Compound	Space group	System	Functional	Remark	Result
perovskite TaSrO2N	I4/mcm, no. 140	CB electrons	HSE06 with spin–orbit coupling	-	highest power factor normalised by the relaxation time at 300 K 20 ×10¹⁰ W/(m K² s); highest power factor normalised by the relaxation time at 600 K 55 ×10¹⁰ W/(m K² s); highest power factor normalised by the relaxation time at 900 K 92 ×10¹⁰ W/(m K² s)
monoclinic CaTa2O11P2	C2/c, no. 15	free holes	HSE06 with spin–orbit coupling	-	highest power factor normalised by the relaxation time at 600 K 8.3 ×10¹⁰ W/(m K² s); highest power factor normalised by the relaxation time at 900 K 12 ×10¹⁰ W/(m K² s)
monoclinic AuAgTeSe3	P21/m, no. 11	CB electrons	r2SCAN with spin–orbit coupling	The undoped crystal's own electrons and holes change the coefficient by 10 μV/K or more up to 10¹⁹ per cm³ at 300 K, up to 10²⁰ at 600 K and up to 10²⁰ at 900 K, and the second set's often at heavier doping and lower temperature too. Those values, of which some even have their sign reversed, hang on the overlap, and on giving electrons and holes the same relaxation time. r2SCAN can close a real gap. HSE06 gives these bands a gap of 0.28 eV	peak relaxation-time-normalized power factor at 600 K with S at least 100 μV K⁻¹ in absolute value 28 ×10¹⁰ W/(m K² s)
trigonal Cd2SrP2	P-3m1, no. 164	CB electrons	HSE06 with spin–orbit coupling	-	highest power factor normalised by the relaxation time at 300 K 12 ×10¹⁰ W/(m K² s); highest power factor normalised by the relaxation time at 600 K 42 ×10¹⁰ W/(m K² s); highest power factor normalised by the relaxation time at 900 K 77 ×10¹⁰ W/(m K² s)